DFT results

compound, space group, case, functional, remark, directionally averaged hole effective mass (harmonic mean) [m0]
hexagonal lanthanum oxide, "P-3m1, trigonal", -1.5% biaxial strain in the (11-20) plane, DFT (PBEsol), doubtful, 1.504
KLaO6Zr2, "Pmm2, orthorhombic", -, DFT (PBE), doubtful, 2.101